Q: What does RPBE give for Cu solutes at the symmetric Σ3 (111)[1-10] tilt boundary in bcc W (1.44 solute atoms per nm²) (remark: the same calculation in r2SCAN missed its lab check)?
A: The most negative segregation energy among the sites, from the most stable site in bulk W (negative = attractive) is -1.15 eV.